First-principles data

TlY₂RbS₄ in P6̄m2 was studied in GGA-PBEsol, where its compression modulus equals 49 GPa.
A neutral C vacancy in LiScC2O6 in R-3 (30-atom cell, from the pure elements) was studied in r2SCAN meta-GGA, where its ΔEf equals 7.76 eV.
Germanium incorporated on the tin sublattice (Ge_Sn) in Sn₂In₂Sr₃ in Immm (1 in 10) was studied in HSE06 hybrid DFT, where its mean density of states in a window of roughly ±0.4 eV centred on EF equals 0.274 states/eV per atom.
The (110) surface of Zr3Ni in Cmcm (12.3 Å film) was studied in GGA-PBEsol, where its surface energy γ equals 2.03 J m-2.